Simulation summary

the aqueous cleavage of the Si-N bond of Si(NH2)3-NHSiH3 (a cluster model of silicon nitride) by water (helped by NH3), 3 further explicit waters, etchant at 1 mol/L, associative path; LC-ωPBE-D3(BJ)/SMD//B3LYP-D4 (remark: this method missed its lab check; in ωB97M-V/SMD it lies below a neighboring minimum, so is no barrier from that side); ΔG_TS1 referenced to the separate reactants (Si–O bond making and H transfer, T = 25 °C): 64.4 kJ/mol
reduced-density amorphous InGaZnO4 (ρ = 4.75 g cm⁻³), In atom (with a share of the trapped electrons; neighbours O at 2.12, 2.17, 2.20 and 2.57 Å; nearest metal Ga at 2.95 Å; 1.68 Å from the defect) at an O vacancy (charge 0; the missing O was bonded to 1 In, 1 Ga and 1 Zn; nearest metals In at 1.7 Å, Ga at 1.7 Å, Zn at 2.4 Å, Ga at 3.0 Å and Zn at 3.7 Å); LAK ΔSCF on r2SCAN geometries (remark: not checked against measurements; a learned potential made the glass); ΔE_B(In 3d) with respect to the pristine-film In average: 0.00 eV
SiH3N(CH3)2* dissociation to SiH2N(CH3)2* + H* on the CoSi(100) surface exposing both Co and Si; optB88-vdW//rev-vdW-DF2 (remark: the same calculation in rev-vdW-DF2 missed its lab check; it probably has a faster way to split); barrier height from the adsorbed reactant to the transition state: 0.09 eV; apparent activation energy relative to the gas-phase reactant: -1.88 eV
polar orthorhombic (Pca21) ZrO2 with Y on 6.25% of the cation sites and compensating vacancies on 1.56% of the O sites, with the dopants filling adjacent cation planes in turn, normal to the polar phase's b axis, uniform switching with interconversion of polar and spacer layers, Zr30Y2O63 supercell, no external stress; DFT (r2SCAN) (remark: the same calculation in r2SCAN+rVV10 missed its lab check; real films switch at far lower fields); intrinsic coercive field from max. dE/dP along the path, forward switching: 7.4 MV/cm; intrinsic E_c from the steepest slope of the path (backward): 6.2 MV/cm
gaseous IrOF⁻, doublet, anion of: fluorooxoiridium; ωB97M-V//ωB97X-D3(BJ); quartet-state electronic energy with respect to the doublet state: 0.32 eV
a free-standing (110) film of 8 cation layers cut from monoclinic (P21/c) Hf0.5Zr0.5O2, Hf and Zr in alternate planes, with 4 H2O taken up on each face per 38 Å² cell; r2SCAN+rVV10 (remark: not checked against measurements; some molecules are loosely bound and turn easily; sensitive to the arrangement of H); mean cation Bader charge Q_B in cation layer 1 from the higher-vacuum-level side: 2.68 e; mean cation Bader charge Q_B in cation layer 2 from the higher-vacuum-level side: 2.67 e; mean cation Bader charge Q_B in cation layer 3 from the higher-vacuum-level side: 2.67 e; mean cation Bader charge Q_B in cation layer 4 from the higher-vacuum-level side: 2.67 e; mean cation Bader charge Q_B in cation layer 5 from the higher-vacuum-level side: 2.67 e; mean cation Bader charge Q_B in cation layer 6 from the higher-vacuum-level side: 2.66 e
Mo monomer on monolayer MoSe2; r2SCAN+rVV10 (remark: this method missed its lab check on barriers; functionals disagree on its spin); E_a for hopping along the fast-diffusion direction: 0.139 eV
antipolar orthorhombic (Pbca) Hf0.5Zr0.5O2 doped with 6.25 cat.% Si, ε_xx = ε_yy = -3% referred to the polar phase's (001) plane, this phase's own lowest-energy orientation, one SQS realization, Hf15Zr15Si2O64; r2SCAN+rVV10; effective coordination number of O: 3.2; average length of bonds to O: 2.088 Å
dissociation of gaseous CBrI2⁺ into CI2 and Br⁺; ωB97M-V//ωB97X-D3(BJ) (remark: not checked against measurements); energy of dissociation at 0 K: 6.56 eV
gas-phase reaction La(NMe2)3 → La(NMe2)2 + NMe2; ωB97M-V//PBE0-D3(BJ) (remark: not checked against measurements); BDE_298: 336.9 kJ/mol; reaction free energy at 298 K and 1 bar: 282 kJ/mol; reaction free energy at 500 K and 1 bar: 243 kJ/mol; reaction free energy at 700 K and 1 bar: 204 kJ/mol
SiF2CH3* dissociation to SiFCH3* + F* on the NiSi(111) surface exposing both Ni and Si; rev-vdW-DF2 (remark: not checked against measurements); reaction energy relative to isolated adsorbed species, without coadsorbate interactions: -0.30 eV
diamond cubic Si (Fd-3m), interstitial C next to interstitial N, in its lowest form at each charge; DD-r2SCAN; relaxation volume in charge state 0: 16.7 Å3; (dE_f/dε_∥)_min over orientations, (001) biaxial strain, tension positive, q = 0: -224 meV/%; maximum dE_f/dε over defect orientations for biaxial tensile strain in the (001) plane, charge state 0: 55 meV/%; strain derivative of the defect formation energy for uniaxial stress along [110] (tensile strain positive), charge state 0, minimum over defect orientations: -173 meV/%; strain derivative of the defect formation energy for uniaxial stress along [110] (tensile strain positive), charge state 0, maximum over defect orientations: 41 meV/%
gas-phase ion-pair dissociation e⁻ + TeOF2 → TeOF⁺ + F⁻ + e⁻; B2GP-PLYP-D3(BJ)//ωB97X-D3(BJ) (remark: not checked against measurements); 0 K thermochemical threshold energy: 9.98 eV
aluminum nitride (P63mc, hexagonal), WZ, (0001)[1-100] shear loading, other σ_ij = 0; DFT (r2SCAN); shear component of the Cauchy stress at an imposed shear strain of 21%: 19.9 GPa; shear component of the Cauchy stress at an imposed shear strain of 24.5%: 21.4 GPa; shear component of the Cauchy stress at an imposed shear strain of 28%: 22.1 GPa; shear component of the Cauchy stress at an imposed shear strain of 31.5%: 21.9 GPa; shear component of the Cauchy stress at an imposed shear strain of 35%: 19.1 GPa
the reaction SiF* + H* → HF* + Si* on Si-terminated TaSi2(10-12); rev-vdW-DF2 (remark: not checked against measurements); reaction energy relative to isolated adsorbed species, without coadsorbate interactions: 1.57 eV
the gas-phase reaction ZrCp2Me2 + H2O → ZrCpMe2(OH) + CpH; CCSD(T)//PBE0-D3(BJ) (remark: not checked against measurements; the barrier from the reactants' complex may be much higher); enthalpy of activation at 298 K (one step, relative to separated reactants): 107.2 kJ/mol